First-principles data

compound & symmetry & system & functional & remark & result \\
\hline
orthorhombic Cu₃Nb₄ & Cmmm & substitutional molybdenum on the niobium site (Mo_Nb) (15-fold site), 1-in-16 replacement & DFT-PBEsol & - & DOS near E_F (about ±0.4 eV) 0.877 states/eV per atom \\
tetragonal CuYOS & P4/nmm & - & GW (G0W0 from HSE06) & - & theoretical energy gap 2.61 eV \\
monoclinic TlCaI₃ & P2₁/m & 2D form, 4-layer slab & r2SCAN+rVV10 & - & hole effective mass m_h* harmonically averaged over directions 1.481 m_e \\
monoclinic CoPTe(010) surface & P2₁/c & film thickness 5.8 Å & DFT (r2SCAN) & - & valence band maximum below the vacuum level 5.00 eV \\
cubic ZnIr₂Zr & Fm-3m & neutral vacant iridium site (Va_Ir), cell size N_atoms = 32 & DFT (LDA) & - & DOS near E_F (about ±0.4 eV) 0.291 states/eV per atom \\
hexagonal Sc₁₀Sb₃Te₃ & P-62m & substitutional bismuth on the scandium site (Bi_Sc) (next to 3 Sb, 2 Sc and 3 Te), 1-in-20 replacement & DFT-PBEsol & - & DOS near E_F (about ±0.4 eV) 0.795 states/eV per atom \\
tetragonal NiMoTi₄(110) surface & P4/mmm & film thickness 8.7 Å & DFT (r2SCAN) & - & average nearest-neighbour interatomic distance 2.539 Å; film thickness t from the outermost nuclear positions 6.682 Å; minimum nearest-neighbour distance 2.451 Å \\
tetragonal AgTi₂(101) surface & I4/mmm & film thickness 8.4 Å & DFT (LDA) & doubtful: it includes the strain energy of another functional's geometry & surface energy γ 2.32 J m⁻² \\
trigonal Pt₄TiSe₈Te₂ & P3m1 & - & r2SCAN+D3(BJ) & - & DOS near E_F (about ±0.4 eV) 0.299 states/eV per atom; spin polarisation in the vicinity of the Fermi level 10.12 %; maximum spin magnetic moment on a single atom 0.127 Bohr magnetons \\
MnHfSb2 & P-3m1 & (10-10) surface, 10.3 Å film & DFT-PBEsol & - & average nearest-neighbour interatomic distance 2.717 Å; film thickness t from the outermost nuclear positions 9.390 Å; minimum nearest-neighbour distance 2.646 Å \\
orthorhombic Ga₂RuCa & Pnma & - & hybrid DFT (HSE06) & - & DOS near E_F (about ±0.4 eV) 0.387 states/eV per atom \\
orthorhombic GaZr₃N & Cmcm & - & DFT (r2SCAN) & - & DOS near E_F (about ±0.2 eV) 0.531 states/eV per atom \\
CoAg2Al2 & R3m & - & DFT (LDA) & - & theoretical energy gap 0.00 eV \\
orthorhombic Cu₂SiSSe₂(100) surface & Cmc2₁ & film thickness 11.4 Å & DFT (LDA) & - & valence band maximum below the vacuum level 5.17 eV \\
monoclinic SrBaGeS₄ & P2₁/m & substitutional boron on the germanium site (B_Ge), 12.5% B substitution & hybrid DFT (HSE06) & - & theoretical largest eigenvalue gap in the neighborhood of the Fermi level 3.160 eV; theoretical highest occupied to lowest unoccupied eigenvalue gap 0.000 eV \\
cubic CuAuLaCa & F-43m & neutral gold on the lanthanum site (Au_La), pure-element reservoirs, 32-atom supercell & DFT-PBEsol & doubtful & formation energy 1.43 eV \\
monoclinic Ta₂BaNaO₆ & C2/m & substitutional sulfur on the oxygen site (S_O) (site 2 of 2), 1-in-18 replacement & DFT-PBEsol & - & ΔE_sub 3.87 eV \\
ε-FeSi & P213 & Sn substituting for Fe, 12.5% Sn & DFT-PBEsol & - & M_tot per cell 1.935 Bohr magnetons; maximum spin magnetic moment on a single atom 0.438 Bohr magnetons \\
triclinic Pd₅S₂ & P-1 & substitutional copper on the palladium site (Cu_Pd) (10-fold site), 1-in-20 replacement & DFT (r2SCAN) & - & length of lattice vector a 5.451 Å; b lattice parameter 5.835 Å; lattice parameter c 7.362 Å; average distance from the impurity site to the 2 nearest atoms 2.330 Å; volumetric strain based on volume per atom -0.695 % \\
monoclinic Pt₄La₃Ge₂ & C2/m & - & hybrid DFT (HSE06) & doubtful: it includes the strain energy of another functional's geometry & formation energy from the elements -1.19 eV atom⁻¹ \\
tetragonal Au₃PtZr₂ & P4mm & substitutional hafnium on the zirconium site (Hf_Zr) (next to 6 Au and 4 Pt), 1-in-8 replacement & WC & doubtful: it includes the strain energy of another functional's geometry & ΔE_sub -0.04 eV \\
Ti2PBi & P63/mmc & (11-20) surface, 7.3 Å film & DFT (r2SCAN) & - & average nearest-neighbour interatomic distance 2.491 Å; film thickness t from the outermost nuclear positions 6.099 Å; minimum nearest-neighbour distance 2.359 Å \\
SnCuAuAg & - & (010)-oriented film, thickness: approx. 9 Å, indexing: ordered cell & hybrid DFT (HSE06) & - & WF 4.47 eV \\
Gd2Ge2O7 & C2/m & (110) surface, 16.6 Å film & hybrid DFT (HSE06) & - & EA 2.22 eV \\